First-principles data

## BaSr [Fd3̄m, No. 227], (3 1 1) face, 11.5 Å film
r2SCAN+SOC results
DOS within ~0.2 eV of EF: 1.553 states/eV per atom

## K₂IrO₄ [C2/m, No. 12], (0 0 1) face, 5.8 Å film
DFT (PBEsol) results
DOS within ~0.2 eV of EF: 0.607 states/eV per atom
spin polarization near the Fermi level: 95.51 %
largest local spin magnetic moment μ_spin: 0.358 μ_B

## YPtSn [P-62m], (10-10) surface, 19.3 Å film
SOGGA results
DOS within ~0.2 eV of EF: 0.471 states/eV per atom

## Co₃Zn [R3̄m, No. 166], (101̄0) face, 4.3 Å film
DFT (PBEsol) results
DOS within ~0.2 eV of EF: 1.081 states/eV per atom
spin polarization near the Fermi level: -57.45 %
largest local spin magnetic moment μ_spin: 1.839 μ_B

## ZrCoGe [P4/nmm, No. 129]
r2SCAN meta-GGA results
DOS within ~0.2 eV of EF: 0.773 states/eV per atom

## B2 AgCd, (1 1 0) face, 7.0 Å film
DFT-LDA results
remark: doubtful
DOS within ~0.2 eV of EF: 0.366 states/eV per atom

## Cd₅HgO₆ [C2/m, No. 12], (0 1 0) face, 10.0 Å film
DFT (PBEsol) results
DOS within ~0.2 eV of EF: 0.230 states/eV per atom

## HfMnIrRh [F4̄3m, No. 216], (1 1 0) face, 6.6 Å film
HSE06 hybrid DFT results
DOS within ~0.2 eV of EF: 0.311 states/eV per atom
largest local spin magnetic moment μ_spin: 4.444 μ_B

## Au₅Cu [Cmmm, No. 65]
r2SCAN meta-GGA results
DOS within ~0.2 eV of EF: 0.257 states/eV per atom

## Y₃Rh₂Au₃, thin (101̄0)-oriented layer, about 12 Å thick (on the ordered crystal's own axes)
DFT-LDA results
DOS within ~0.2 eV of EF: 0.445 states/eV per atom

## Nb₂Co₃Cu [Ama2, No. 40], (0 1 0) face, 8.2 Å film
DFT (PBEsol) results
DOS within ~0.2 eV of EF: 1.302 states/eV per atom
spin polarization near the Fermi level: 0.69 %
largest local spin magnetic moment μ_spin: 1.032 μ_B

## PdAu₄In [C2/m, No. 12], (1 0 0) face, 4.3 Å film
r2SCAN meta-GGA results
remark: doubtful
DOS within ~0.2 eV of EF: 0.322 states/eV per atom

## PbO₂ [Pnma, No. 62], (1 0 0) face, 16.3 Å film
DFT (PBEsol) results
DOS within ~0.2 eV of EF: 0.169 states/eV per atom

## Mg₅PdAg₄ [P4/mmm, No. 123], (1 0 1) face, 12.7 Å film
DFT (PBEsol) results
DOS within ~0.2 eV of EF: 0.337 states/eV per atom

## Rh₈Sn [I4/mmm, No. 139], (1 1 0) face, 11.5 Å film
DFT-LDA results
DOS within ~0.2 eV of EF: 1.576 states/eV per atom

## RuPdGa2 [Fm-3m]
HSEsol results
DOS within ~0.2 eV of EF: 0.336 states/eV per atom
avg. Fermi velocity vF: 5.603 10⁵ m/s

## PbCdSnTe₃ [Imm2, No. 44]
DFT-LDA results
DOS within ~0.2 eV of EF: 0.185 states/eV per atom

## Ca₃PtGa₃Sn₂ [P6̄2m, No. 189], (101̄0) face, 12.5 Å film
r2SCAN meta-GGA results
DOS within ~0.2 eV of EF: 0.466 states/eV per atom

## Hf₄GeC₂Bi [P6̄m2, No. 187], (112̄0) face, 6.7 Å film
HSE06 hybrid DFT results
DOS within ~0.2 eV of EF: 0.337 states/eV per atom

## SrSn₂Ge₂ [P3̄m1, No. 164], (112̄0) face, 9.6 Å film
HSE12s+SOC results
DOS within ~0.2 eV of EF: 0.485 states/eV per atom

## Ag₂Cu₂In [R3̄m, No. 166], (101̄1) face, 10.0 Å film
DFT-LDA results
DOS within ~0.2 eV of EF: 0.283 states/eV per atom

## Pd₂GeSi [P2₁, No. 4], (1 0 0) face, 9.8 Å film
DFT (PBEsol) results
DOS within ~0.2 eV of EF: 0.320 states/eV per atom

## ZrTi₂Mn [P4/mmm, No. 123]
DFT (PBEsol) results
DOS within ~0.2 eV of EF: 1.209 states/eV per atom
avg. Fermi velocity vF: 2.414 10⁵ m/s
G_VRH: 36.01 GPa
Young's modulus (Voigt–Reuss–Hill average): 98.91 GPa
C11: 250.4 GPa
C12: 82.94 GPa

## Nb3N2 [R-3c]
HSE06 hybrid DFT results
DOS within ~0.2 eV of EF: 0.402 states/eV per atom

## Pt₅Al [P6̄2m, No. 189]
DFT (PBEsol) results
DOS within ~0.2 eV of EF: 0.949 states/eV per atom
G_VRH: 60.46 GPa
Young's modulus (Voigt–Reuss–Hill average): 168.3 GPa
C11: 351.1 GPa
C12: 223.5 GPa
C13: 204.8 GPa

## Mg₅Y [P4/mmm, No. 123], (1 0 1) face, 10.0 Å film
r2SCAN+D3(BJ) results
DOS within ~0.2 eV of EF: 0.715 states/eV per atom

## CaTi₂Ga₄ [I4/mmm, No. 139], (1 0 0) face, 6.8 Å film
HSE06 hybrid DFT results
DOS within ~0.2 eV of EF: 0.564 states/eV per atom

## BaFeCoP₂ [I4̄m2, No. 119], (1 0 0) face, 3.7 Å film
DFT (PBEsol) results
DOS within ~0.2 eV of EF: 0.931 states/eV per atom
spin polarization near the Fermi level: -5.54 %
largest local spin magnetic moment μ_spin: 1.785 μ_B

## AuAg₃In [R3m, No. 160], (112̄0) face, 5.9 Å film
DFT-LDA results
DOS within ~0.2 eV of EF: 0.342 states/eV per atom

## Ti2FeIn, (110) film, about 8 Å thick (on the ordered crystal's own axes), with Cd for the outermost In
DFT (PBEsol) results
DOS within ~0.2 eV of EF: 0.882 states/eV per atom

## Co₂PtNi₂Al₅ [P4/mmm, No. 123], (1 1 0) face, 4.0 Å film
r2SCAN meta-GGA results
DOS within ~0.2 eV of EF: 0.782 states/eV per atom

## HfV3C4 [R-3m], (11-20) surface, 4.5 Å film
r2SCAN+SOC results
DOS within ~0.2 eV of EF: 0.519 states/eV per atom